WSSe (P63/mmc, no. 194), chemically disordered alloy by r2SCAN+rVV10 => enthalpy of formation -0.76 eV per atom
CuAl(S0.625Se0.375)2 (I-42d, no. 122), chemically disordered alloy by r²SCAN => enthalpy of formation -0.88 eV per atom